First-principles data

[r²SCAN+D3(BJ)-ATM] 4H-GaSe, (0001) plane strained biaxially by -2.4%: lowest optical phonon at the zone centre (negative if imaginary) = 11.37 cm⁻¹, mean electronic relative permittivity = 6.707, long-wavelength refractive index (mean over directions) = 2.590; vs observed: unstrained GaSe (phase not stated): electronic permittivity 7.443 (high frequency), refractive index 2.94 (at 589 nm)
[PBE+D3(BJ)] matlockite-type BiOCl, 4 GPa: lowest optical phonon at the zone centre (negative if imaginary) = 76.93 cm⁻¹, mean electronic relative permittivity = 6.370
[GGA-PBE] ZnHgTe2 (P3m1, #156), keeping the CdZnTe2 lattice: lowest optical phonon at the zone centre (negative if imaginary) = 23.18 cm⁻¹
[LDA] Ti2N2ClBr (Pmm2, #25), (001) plane strained biaxially by +1.5%, remaining dimensions unchanged: lowest optical phonon at the zone centre (negative if imaginary) = 79.66 cm⁻¹
[PET-OMat-S (machine-learned potential)] In4PAs3 (Pmm2), +1.2% biaxial strain in the (001) plane: lowest optical phonon at the zone centre (negative if imaginary) = 51.23 cm⁻¹
[SevenNet-l3i5 (machine-learned potential)] Ag3Pt (Pm-3m, #221), (001) plane strained biaxially by +0.75%: lowest optical phonon at the zone centre (negative if imaginary) = 108.6 cm⁻¹
[r²SCAN] anatase-type SnO2 (I41/amd, #141): lowest optical phonon at the zone centre (negative if imaginary) = 153.2 cm⁻¹, mean electronic relative permittivity = 3.773, long-wavelength refractive index (mean over directions) = 1.942; vs observed: SnO2 (P42/mnm): refractive index 2 (mean index); SnO2 (rutile, P42/mnm): electronic permittivity 4 (directional average)
[GGA-PBEsol] Al4TeSSe2, two-dimensional (2D) nanosheet: lowest optical phonon at the zone centre (negative if imaginary) = 55.73 cm⁻¹
[r²SCAN] WP (P-6m2, #187), keeping the NbP lattice: lowest optical phonon at the zone centre (negative if imaginary) = 311.8 cm⁻¹
[LDA] ZrSe (P63/mmc, #194): lowest optical phonon at the zone centre (negative if imaginary) = 173.5 cm⁻¹
[GGA-PBEsol] InGaS2, sheet, -1% biaxial strain in its plane: lowest optical phonon at the zone centre (negative if imaginary) = 53.78 cm⁻¹
[LDA] Al3P2As (P3m1, #156): lowest optical phonon at the zone centre (negative if imaginary) = 75.98 cm⁻¹
[PET-MAD-S 1.6 (machine-learned potential)] InSbO2S2 (Cmmm, #65): lowest optical phonon at the zone centre (negative if imaginary) = 84.17 cm⁻¹
[GGA-PBE] LiNbO3 (P4mm): lowest optical phonon at the zone centre (negative if imaginary) = 168.0 cm⁻¹
[r²SCAN] Zn2CdSTe2 (Cm, #8): lowest optical phonon at the zone centre (negative if imaginary) = 44.92 cm⁻¹
[PET-OMat-S (machine-learned potential)] CsCl-type AgF, (001) plane strained biaxially by -1%: lowest optical phonon at the zone centre (negative if imaginary) = 128.6 cm⁻¹
[GFN1-xTB (tight binding)] CuAu-ordered GaAlAs2: lowest optical phonon at the zone centre (negative if imaginary) = 57.49 cm⁻¹
[r²SCAN] Cd3MgS2Se2 (P3m1, #156): lowest optical phonon at the zone centre (negative if imaginary) = 28.96 cm⁻¹
[GFN1-xTB (tight binding)] 3R-MoS2 (R3m), +2.25% shear strain between [0001] and [11-20] (remark: doubtful: it relaxed to a cell whose proportions differ from the given one's by over 8%): lowest optical phonon at the zone centre (negative if imaginary) = 239.6 cm⁻¹
[vdW-DF-C09] HfVN2 (Pmmn): lowest optical phonon at the zone centre (negative if imaginary) = 143.6 cm⁻¹
[GGA-PBE] AlAgSc2 (F-43m, #216): lowest optical phonon at the zone centre (negative if imaginary) = 114.0 cm⁻¹
[GFN1-xTB (tight binding)] PbSi3CGe3 (Pmm2, #25): lowest optical phonon at the zone centre (negative if imaginary) = 53.98 cm⁻¹
[MACE-MPA-0 (machine-learned potential)] SbPbBiO6 (P312, #149): lowest optical phonon at the zone centre (negative if imaginary) = 61.97 cm⁻¹
[GGA-PBEsol] PbSiC2 (P-4m2, #115): lowest optical phonon at the zone centre (negative if imaginary) = 190.1 cm⁻¹
[GGA-PBEsol] RuZrN2 (R-3m, #166), +3% [11-20] uniaxial strain: lowest optical phonon at the zone centre (negative if imaginary) = 103.6 cm⁻¹
[GGA-PBEsol] ZrSiC2 (P3m1, #156): lowest optical phonon at the zone centre (negative if imaginary) = 18.39 cm⁻¹
[EAM (force field)] hcp Pt, (0001) plane strained biaxially by +4.5%, remaining dimensions unchanged: lowest optical phonon at the zone centre (negative if imaginary) = 53.10 cm⁻¹
[GFN1-xTB (tight binding)] Ga4As3P (Pmm2, #25): lowest optical phonon at the zone centre (negative if imaginary) = 60.92 cm⁻¹
[MACE-MPA-0 (machine-learned potential)] NbSc2BaO6 (R32, #155): lowest optical phonon at the zone centre (negative if imaginary) = -252.4 cm⁻¹
[PET-OMat-S (machine-learned potential)] GaTlCo4Mn2 (R-3m, #166): lowest optical phonon at the zone centre (negative if imaginary) = 98.90 cm⁻¹
[MACE-MPA-0 (machine-learned potential)] ZnSn5O6 (Cm, #8): lowest optical phonon at the zone centre (negative if imaginary) = 36.51 cm⁻¹
[SevenNet-l3i5+D3(BJ) (machine-learned potential)] HfSnS4 (P2/m), +3% biaxial strain in the (100) plane: lowest optical phonon at the zone centre (negative if imaginary) = 63.91 cm⁻¹